monoclinic BiBO$_{3}$ (P2$_{1}$/c, No. 14) was studied in DFT-HSE06 (remark: without LO-TO splitting), where its highest-frequency Γ mode without LO–TO splitting equals 1333 cm⁻¹.
Within DFT-r2SCAN, TlP2N3F2 (Fdd2) (temperature: 300) is found to have a lattice contribution to the thermal conductivity at 300 K, maximized over direction (Boltzmann equation, r2SCAN functional) of 2.67 W m⁻¹ K⁻¹, an isotope-pure κ$_{ph}$ at T = 300 K, averaged over directions (BTE, r2SCAN) of 2.41 W m⁻¹ K⁻¹, a τ$_{4ph}$⁻¹/τ$_{tot}$⁻¹ for heat-carrying modes (r2SCAN-BTE, T = 300 K) of 15 % and a phonon MFP at 50% of cumulative κ$_{L}$ at 300 K from the Boltzmann transport equation with r2SCAN of 5.1 nm.
monoclinic zinc beryllium telluride (Zn$_{3}$Be$_{2}$Te$_{5}$) (C2, No. 5) was studied in DFT-r2SCAN, where its effective hole mass m$_{h}$* along the direction of largest mass equals 0.567 m_e, its splitting between the top two valence bands at the VBM equals 0.02 eV and its n-type N$_{v}$*K* equals 2.3.
Within a learned potential, quasi-harmonic to first order, on a structure that the potential relaxed and DFT didn't, cubic Ba$_{2}$CoTeO$_{6}$ (Fm$\bar{3}$m, No. 225) is found to have a MLIP-predicted CLTE at T = 300 K, averaged over the three axes of 10.3 ×10⁻⁶ K⁻¹, a mean α$_{L}$ (ML potential, 300–1000 K) of 11.5 ×10⁻⁶ K⁻¹, a Grüneisen parameter γ at 300 K (MLIP) of 1.69, a thermal pressure coefficient at 300 K from a machine-learning potential of 4.22 MPa/K, an α$_{a}$(300 K) from a machine-learned interatomic potential of 10.3 ×10⁻⁶ K⁻¹ and a b-axis CTE at 300 K (ML potential) of 10.3 ×10⁻⁶ K⁻¹.
Within DFT-r2SCAN, tetragonal zirconium vanadium hydride (ZrV$_{2}$H$_{6}$) (I4/mmm, No. 139) is found to have a theoretical density of 4.94 g cm⁻³, a ΔE vs. competing phases of 12 meV per atom, a cohesive energy of 3.61 eV atom⁻¹ and an electronic density of states at the Fermi level N(E$_{F}$) of 0.30 per eV per atom.
Within DFT-PBEsol, rhombohedral sodium yttrium oxide (NaYO$_{2}$) (R$\bar{3}$m, No. 166) is found to have a theoretical density of 4.37 g cm⁻³.
Within r²SCAN+rVV10, rhombohedral ordered K$_{0.5}$Na$_{0.5}$GaH$_{4}$ (R$\bar{3}$m, No. 166) is found to have a volume of 12.8 Å³ per atom.
Within G0W0 with the Bethe-Salpeter equation (from r²SCAN), Rb3Ga4AsBr12 (I23, no. 197) is found to have a calculated optical energy gap from BSE on top of G0W0 of 4.69 eV, a lowest direct exciton energy (G0W0+BSE) of 4.69 eV and a calculated exciton binding energy E$_{b}$ accounted for in the optical band gap of 0.78 eV.